DFT results

Compound; Space group; System; Method; Result
monoclinic Sr3NiZn2Sb4; P2_1/m; -; DFT (r2SCAN); "density 5.38 g/cm³; energy above competing phases 103 meV/atom; cohesive energy 3.04 eV/atom; states at Fermi level 0.27 per eV per atom"
tetragonal FePd6Au; P4/mmm; -; DFT (r2SCAN); "shear modulus 56 GPa; Young's modulus 152 GPa"
HgZn3Se4; I-42m; -; r²SCAN+rVV10; calculated band gap 1.09 eV
rhombohedral BiSnTe3; R-3; start: r²SCAN; G0W0's levels and their symmetry (from r²SCAN, with HSE06's spin-orbit coupling); "margin of the class by G0W0 0.09 eV; inversion energy by G0W0 (negative if inverted) 0.09 eV"
cubic MgCr3Se4; Pm-3m; -; DFT (r2SCAN); bulk modulus 78 GPa
Mg13Rh(CN2)14; P-3m1; double counting: fixed, bands: pbesol, kelvin: 600; PBEsol+DMFT at 600 K with a fixed double counting; magnetic ions' share of the states at the poorer edge of the gap by DMFT, taken as 0 if there is no gap or a wide band sets it 0.00 %
tetragonal Ag5PO4; I-4; -; r²SCAN+rVV10; volume 13.9 Å³/atom
rhombohedral Cs8AuTl6In5; R-3c; -; r²SCAN+rVV10; calculated band gap 0.79 eV
L12 Fe3Ge; -; (211) slab; r²SCAN+rVV10; work function 4.53 eV
monoclinic Hf2Nb2C3; C2/m; -; DFT (r2SCAN); volume 13.4 Å³/atom
cubic Co12Ni10GeB6; Fm-3m; -; DFT (r2SCAN); volume 9.7 Å³/atom
monoclinic Bi2MnSnS6; C2/m; -; r²SCAN+rVV10; calculated least direct gap 0.92 eV